crystal & space group & case & method & remark & atomic volume [Å³ per atom] \\
\hline
BeSe$_2$Zn & R3m & +3% uniaxial strain along [0001] & MACE-MPA-0 (machine-learned potential) & - & 21.0 \\
Al$_2$GaZr & I4/mmm & - & PET-OMat-S (machine-learned potential) & - & 17.7 \\
SbSc$_2$Se & P4/mmm & - & TM & - & 22.6 \\
Ge2SeTe & R3m & +2% biaxial strain in the (0001) plane & LDA & - & 25.6 \\
SSb$_2$Zn & R3m & - & LDA & - & 25.8 \\
Co$_4$RhV & F$\bar{4}$3m & - & PBEsol & doubtful & 11.5 \\
NNiSn$_3$ & Cmcm & - & PET-OMat-S (machine-learned potential) & - & 17.8 \\
Cu4AlGaS6 & Cm & +1.2% biaxial strain in the (001) plane & PET-OMAD-S (machine-learned potential) & - & 18.0 \\